a-InZnO (In:Zn = 1:3), O atom (bonded to 3 In and 1 Zn at 1.99 to 2.38 Å), no defects, quench #2 by r2SCAN with semicore states (remark: such values missed their lab check; a learned potential made the glass) -> C_Q (e²qQ/h) of ¹⁷O 1.52 MHz
gaseous In(NMe3), name: (trimethylamine)indium by ωB97M-V//ωB97X-D3(BJ) (remark: not checked against measurements; more diffuse functions might bind the anion more; the ion is at best metastable; a dipole-bound anion wouldn't show in this basis) -> adiabatic electron affinity -0.02 eV
(0001)-oriented β-Si3N4 with 6.0 NH2 and 6.0 NH surface species per nm², band of the C-H stretch of CH3 bonded to N (the highest in wavenumber of 3 such; one mode per cell) at the reacting site after the step N-H* + HfCp(NMe2)3 → N-Hf(C5H5)(NMe2)2* + HNMe2, cell covering 1.5 square nanometres by r2SCAN+rVV10 (remark: such values missed their lab check in r2SCAN+rVV10; the product may have lower forms) -> wave number (harmonic) 3160 cm^-1, ν_anh (Morse estimate) 3038 cm^-1, harmonic frequency with H replaced by D 2332 cm^-1
Si(100)-(2×1), with one OH and one H on each dimer, and every OH on the same side of the row, Si atom (in SiH3; bonded to 3 H, and to O of the surface) of reacted Si2H6 (split into SiH3 (on Si) and H4OSi (with OH from the slab, with no bond to the surface)), coverage 0.85 per nm² by r2SCAN on r2SCAN+rVV10 geometries (remark: other products may be lower) -> Q_Bader of Si (ground state) 2.76 e, Bader charge of Si with the core hole (hole charge included) 2.23 e, adsorbate's uptake of Bader electrons in response to core ionisation (overstates the charge transfer) 0.37
monoclinic Ga2O3, Cr_{Ga}, octahedral Ga site, neutral, 3 unpaired electrons, 1e20 defects/cm³, 300 K, relaxation-time approximation by HSE06 (partly with r2SCAN force constants) + T-matrix and Boltzmann transport (remark: the same calculation in r2SCAN missed its lab check; leaves out scattering by the defect's spin or reorientation) -> phonon frequency f_50 at 50% of the accumulated κ_ph 2.2 THz, Λ_ph at 50% cumulative κ_ph 77 nm
AlMe2Cl on the clean, unpassivated AlN(10-10) surface, molecularly adsorbed at 1.08 per nm² by r2SCAN+rVV10 (remark: at best metastable, as a reacted form is lower in r2SCAN+rVV10) -> net Bader charge of the adsorbate -0.04 e, adsorption-induced vacuum level shift -0.22 eV
gas-phase reaction Ag(NEtMe) → Ag(NHMe) + C2H4 by PBE0-D3(BJ) (remark: not checked against measurements) -> reaction enthalpy at 298 K 98.1 kJ mol⁻¹, reaction entropy ΔS_r (298 K, 1 bar) 162 J/(mol K)
InGaZnO4 (P2/m, monoclinic), Al_{Ga}-N_{O} pair, Ga and Zn ordered in rows, charge +2, spin 1/2, on the O site with 2 Ga and 2 Zn at a mean 1.99 Å, about Cs symmetry, nucleus: Al with 4 O at 1.76 to 2.04 Å and 1 N at 1.85 Å, part of the defect, 1.85 Å from the atom with the most spin by r2SCAN on HSE06 geometries (remark: the sign means little, as η is near 1) -> e²qQ/h of ²⁷Al 6.54 MHz